Task: estimate the PBEsol result for Sr2MgGe2O7 (space group P-421m) (+1% strain applied along the [001] axis).
Answer: elastic strain energy 0.424 meV/atom and uniaxial normal stress (compression negative) 1.084 GPa

Q: What does CHGNet 0.3.0 (machine-learned potential) give for NbSi6C7 (space group R3m) (+2% (0001) biaxial strain)?
A: The elastic strain energy is 8.051 meV/atom and the average in-plane stress (σxx + σyy)/2 (tensile > 0) is 5.905 GPa.

Q: What does PET-OMat-S (machine-learned potential) give for Ti2TaVGe2Si6 (space group C2) (-3% strain applied along the [010] axis)?
A: The elastic strain energy is 11.00 meV/atom and the uniaxial normal stress (compression negative) is -8.507 GPa.

Task: estimate the PET-OMat-S (machine-learned potential) result for zinc-blende ZnO (ε_biax = +3% in the (111) plane, all other strains zero).
Answer: elastic strain energy 19.68 meV/atom and average in-plane stress (σxx + σyy)/2 (tensile > 0) 7.968 GPa

Q: What does PBE give for a 2D form of SnMoSe4 (in-plane uniaxial ε = +0.8%, ⊥ shortest lattice translation) (remark: doubtful)?
A: The elastic strain energy is 0.302 meV/atom.

Task: estimate the PET-OMat-S+D3(BJ) (machine-learned potential) result for ordered InSe0.5S0.5 (space group R3m) (-1.5% strain applied along the [0001] axis).
Answer: elastic strain energy 0.514 meV/atom and uniaxial normal stress (compression negative) -0.472 GPa

Q: What does PET-OMat-S (machine-learned potential) give for ordered Ge0.25Si0.75C (space group P3m1) (-1.5% (0001) biaxial strain)?
A: The elastic strain energy is 8.485 meV/atom and the average in-plane stress (σxx + σyy)/2 (tensile > 0) is -8.579 GPa.

Task: estimate the SevenNet-l3i5 (machine-learned potential) result for Mn2Fe2Co (space group Cm) (+3.6% (001) biaxial strain).
Answer: elastic strain energy 8.363 meV/atom and average in-plane stress (σxx + σyy)/2 (tensile > 0) 1.730 GPa

Task: estimate the PBEsol result for delafossite ScCuO2 (space group R-3m) (-1.2% uniaxial strain along [0001]).
Answer: elastic strain energy 1.817 meV/atom and uniaxial normal stress (compression negative) -3.722 GPa

Task: estimate the GFN1-xTB (tight binding) result for ordered Si0.5Ge0.5 (space group Cm) (-0.8% strain applied along the [010] axis).
Answer: elastic strain energy 0.521 meV/atom and uniaxial normal stress (compression negative) -0.908 GPa

Q: What does PET-OMAD-S (machine-learned potential) give for beta′-AgZn (-2% (001) biaxial strain)?
A: The elastic strain energy is 0.606 meV/atom and the average in-plane stress (σxx + σyy)/2 (tensile > 0) is -0.235 GPa.

Q: What does CHGNet 0.3.0 (machine-learned potential) give for RhPt2 (space group P-3m1) (+1.5% (0001) biaxial strain)?
A: The elastic strain energy is 4.814 meV/atom and the average in-plane stress (σxx + σyy)/2 (tensile > 0) is 3.107 GPa.

Task: estimate the GFN1-xTB (tight binding) result for ordered Si0.5Ge0.25Sn0.25 (space group Cm) (-1% strain applied along the [100] axis).
Answer: elastic strain energy 0.413 meV/atom and uniaxial normal stress (compression negative) -0.614 GPa

Q: What does CHGNet 0.3.0 (machine-learned potential) give for NbMoO5 (space group Amm2) (ε_biax = -2.25% in the (001) plane, all other strains zero)?
A: The elastic strain energy is 18.38 meV/atom and the average in-plane stress (σxx + σyy)/2 (tensile > 0) is -10.12 GPa.

Task: estimate the PBEsol result for MgTiGeO5 (space group Amm2) (+1.2% (010) biaxial strain).
Answer: elastic strain energy 2.480 meV/atom and average in-plane stress (σxx + σyy)/2 (tensile > 0) 2.966 GPa

Task: estimate the r2SCAN+D3(BJ) result for ordered In0.5Ga0.5P0.5As0.5 (space group P3m1) (+1% (0001) biaxial strain).
Answer: elastic strain energy 2.229 meV/atom and average in-plane stress (σxx + σyy)/2 (tensile > 0) 1.505 GPa

Task: estimate the PBEsol result for anatase-type ZrO2 (space group I41/amd) (+1.5% uniaxial strain along [001]).
Answer: elastic strain energy 1.152 meV/atom and uniaxial normal stress (compression negative) 1.873 GPa

Task: estimate the PBEsol result for CdZnGeO4 (space group Imma) (+1% (010) biaxial strain).
Answer: elastic strain energy 1.586 meV/atom and average in-plane stress (σxx + σyy)/2 (tensile > 0) 2.355 GPa

Task: estimate the PBE result for Ba2HgFeS4 (space group P4/mmm) (-0.5% (110) biaxial strain) (remark: doubtful: it includes the strain energy of another functional's geometry).
Answer: elastic strain energy 4.606 meV/atom

Task: estimate the PET-OMat-S (machine-learned potential) result for Hf2Ti2NbN5 (space group R3m) (+0.5% biaxial strain in the (0001) plane).
Answer: elastic strain energy 0.694 meV/atom and average in-plane stress (σxx + σyy)/2 (tensile > 0) 2.038 GPa

Task: estimate the PET-OMat-S (machine-learned potential) result for FeMg3S8 (space group R-3) (-1.5% (11-20) biaxial strain).
Answer: elastic strain energy 3.750 meV/atom and average in-plane stress (σxx + σyy)/2 (tensile > 0) -2.352 GPa

Task: estimate the PBE result for wurtzite GaSb (space group P63mc) (+1.2% biaxial strain in the (0001) plane).
Answer: elastic strain energy 2.583 meV/atom and average in-plane stress (σxx + σyy)/2 (tensile > 0) 1.164 GPa

Q: What does PBEsol give for HfZr2NbO8 (space group Pmm2) (+1.5% strain applied along the [100] axis)?
A: The elastic strain energy is 1.898 meV/atom and the uniaxial normal stress (compression negative) is 3.877 GPa.

Task: estimate the Stillinger-Weber (force field) result for Zn3SSe2 (space group Cmc21) (-4.5% (100) biaxial strain).
Answer: elastic strain energy 38.44 meV/atom and average in-plane stress (σxx + σyy)/2 (tensile > 0) -6.660 GPa